Computed values

[DFT-HSE06] gold scandium tin sulfide AuScSnS3 [Pnma, no. 62]: computed least direct gap = 1.65 eV, computed band gap with spin-orbit coupling = 0.56 eV, computed least direct gap with spin-orbit coupling = 1.59 eV